DFT results

Within r²SCAN, the (100) facet of Ba4SbTe2Cl (space group I4/mmm, #139) (10.3 Å thick) is found to have an electron affinity of 2.27 eV.
Within r²SCAN+SOC, the (010) surface of BaCuBiSe3 (space group P21/m) (4.2 Å film) is found to have an electron affinity of 3.14 eV.
Within r²SCAN, the (001) facet of europium dihydride (space group Pnma, #62) (6.9 Å thick) is found to have an electron affinity of 1.78 eV.
The (110) facet of Cu2HgGeSe2Te2 (space group Fmm2, #42) (11.9 Å thick) was studied in LDA, where its electron affinity equals 4.55 eV.
The (001) facet of thallium(I) metaphosphate (space group P2_1/c, #14) (12.1 Å thick) was studied in GGA-PBEsol, where its electron affinity equals 2.66 eV.
Within r²SCAN+D3(BJ), the (100) facet of Ag2SnSTe2 (space group Cmc2_1, #36) (13.2 Å thick) is found to have an electron affinity of 4.46 eV.
Within r²SCAN+rVV10, the (10-10) facet of Pb2CdSTe2 (space group P-3m1, #164) (11.3 Å thick) is found to have an electron affinity of 4.21 eV.
Within r²SCAN+SOC, the (11-20) facet of yttrium selenide fluoride (space group P6_3/mmc, #194) (5.9 Å thick) is found to have an electron affinity of 3.29 eV.
Within HISS, the (001) facet of ZrSnO4 (space group C2/c, #15) (5.7 Å thick) is found to have an electron affinity of 2.95 eV.
The (110) facet of Ga2V2O7 (space group C2/m, #12) (14.6 Å thick) was studied in r²SCAN, where its electron affinity equals 4.61 eV.
The (100) surface of CdHg4SSe4 (space group I-4m2) (8.6 Å film) was studied in HISS, where its electron affinity equals 4.50 eV.
Within WC, the (111) surface of Na2PdH6 (space group Fm-3m) (8.3 Å film) is found to have an electron affinity of 2.42 eV.
The (100) facet of YAgS2 (space group P2/m, #10) (6.5 Å thick) was studied in HISS, where its electron affinity equals 2.37 eV.
Within HISS, the (010) facet of strontium orthogermanate (space group Fddd, #70) (5.2 Å thick) is found to have an electron affinity of 2.11 eV.
Within WC, the (110) facet of ordered Sr0.2Ca0.8S (space group C2/m, #12) (11.4 Å thick) is found to have an electron affinity of 1.99 eV.
Within HSE03, the (110) facet of Ag5Te2Se (space group C2/c, #15) (8.7 Å thick) is found to have an electron affinity of 5.38 eV.